{"formula": "MgIn2S2Te2", "sg": "C2", "xc": "r²SCAN", "theoretical density [g cm⁻³]": 4.401, "nearest-neighbor distance averaged over all atoms [Å]": 2.571, "lattice parameter a [Å]": 8.425, "unit-cell parameter b [Å]": 11.64, "c lattice constant [Å]": 6.003, "lattice angle β of the conventional cell [deg]": 132.7}
{"formula": "TlRbS₅", "sg": "Cm", "xc": "SCAN", "theoretical direct band gap [eV]": 1.993}